crystal & space group & functional & remark & E − E(P2/c ordering) [meV atom⁻¹] \\
\hline
GaTaO4 & P21212 & r²SCAN+rVV10 & doubtful: it includes the strain energy of another functional's geometry & 51.54 \\
zinc tungsten oxide & C2, no. 5 & DFT (r2SCAN) & - & 152.4 \\